Calculated properties

hybrid DFT (HSE06) predicts that C on S's site in free-standing monolayer PdS2 (pentagonal) (remark: a hybrid suits the metal reservoir poorly; not checked against measurements) has a formation energy when neutral (from graphite and α-S) of 2.77 eV.
DD-PBE0 on HSE06 geometries gives F on O's site next to a vacancy of Al in alpha-Al2O3 (space group R-3c) (charge 0, spin 1, about C1 symmetry) a total spin population on the Al atoms of -0.03 electrons, a total spin population on the F atoms of 0.00 electrons and a total spin population on the O atoms of 2.03 electrons.
DFT (r2SCAN) predicts that the substitutional W-S pair (both on Cu sites) in cubic Cu (space group Fm3̄m, #225) (108-site supercell, 3.96 Å apart, on lattice sites 3.57 Å apart, sharing no host neighbours) (remark: this method missed its lab check on indium's pairs in Cu and Ag; the interaction reaches far, so further shells and periodic images may matter) has a binding energy E_b (positive values indicate an attractive interaction) of -0.180 eV.
DFT (PBEsol) gives rutile TiO2 ((100) film strained 50% of the way to the lattice of SnO2, space group Pnn2, the ideal rutile cell's axes) (remark: not checked against measurements; the cell is polar, so this may be a frozen ferroelectric's response; undoped rutile TiO2 comes out much too soft) a polarization estimated from nominal ionic charges of 38.3 μC/cm².